First-principles data

## amorphous InGaZnO4 (cooled at 270 K/ps), Ga atom (bonded to 4 O; 3.23 Å from the defect) at interstitial H (charge -1; as H on metal; nearest metals Zn at 1.6 Å, In at 1.9 Å, Zn at 2.9 Å, In at 3.1 Å and Ga at 3.2 Å)
r²SCAN results
remark: not checked against measurements; a learned potential made the glass; usually not the lowest form at this charge; without the cell's charged background, about 0.2 eV higher per unit of positive charge; with the core hole its sign may differ
initial-state Ga 1s binding-energy shift (relative to its element's mean in the defect-free film): -0.18 eV
initial-state Ga 1s binding-energy shift (relative to the same atom without the defect): 0.00 eV